DFT results

| formula | symmetry | case | method | remark | substitution energy [eV] |
|---|---|---|---|---|---|
| ordered LaIn1.5Al0.5 | No. 69 | zirconium replacing lanthanum (ZrLa) (14-fold site), 1/12 substitution | optB88-vdW | doubtful: it includes the strain energy of another functional's geometry | 1.58 |
| IrRhNi2Al4 | No. 123 | copper replacing nickel (CuNi), 1/8 substitution | PBEsol | - | 0.81 |
| CoNi3Si8 | No. 69 | antimony replacing silicon (SbSi), 1/16 substitution | r²SCAN | - | 2.24 |
| Ir2Pt | No. 139 | gallium replacing platinum (GaPt), 1/9 substitution | r²SCAN+rVV10 | - | -1.07 |
| ordered W0.125Mo0.875 | No. 166 | manganese replacing molybdenum (MnMo) (site 1 of 3), 1/28 substitution | r²SCAN+rVV10 | - | 0.32 |
| PdSe2 | Pa-3 | In substituting for Pd, 1 in 8 | PBEsol | doubtful | 0.50 |
| La4Sn3 | No. 220 | aluminum replacing tin (AlSn), 1/12 substitution | r²SCAN | - | 1.84 |
| In3GaAl2As6 | Cm | Pb substituting for In (site 2 of 3), 1 in 9 | HSE06 | doubtful: it includes the strain energy of another functional's geometry | 1.67 |
| ScZrP2 | No. 123 | boron replacing phosphorus (BP) (next to 2 Sc and 4 Zr), 1/16 substitution | r²SCAN | - | 1.98 |
| Ca3Pt2Rh2Ge4 | C2/m | Si substituting for Ge (3-fold site), 1 in 12 | HSE06 | - | -0.16 |
| Ga3Al2BAs6 | No. 156 | mercury replacing aluminum (HgAl) (site 1 of 2), 1/6 substitution | r²SCAN | - | 2.29 |
| In7P3As4 | No. 146 | tin replacing arsenic (SnAs) (site 2 of 2), 1/8 substitution | r²SCAN+D3(BJ)-ATM | doubtful: it includes the strain energy of another functional's geometry | 1.78 |